crystal; space group; theory; density [g cm⁻³]; ΔE vs. competing phases [meV atom⁻¹]; cohesive energy E_c [eV per atom]; density of states at the Fermi level [per eV per atom]
orthorhombic Cd2HgO3; Immm; DFT (r2SCAN); 9.72; 76; 2.77; 0.10